Computed values

dipalladium silicide in Pnnm by r2SCAN => longest Si–neighbour distance in the first coordination sphere 2.848 Å
ordered TiSi0.5Ge0.5 in Pmmm, (001) plane strained biaxially by -1% by PBEsol => longest Si–neighbour distance in the first coordination sphere 2.890 Å, lattice strain Δd/d_0 of the (001) planes 1.401 %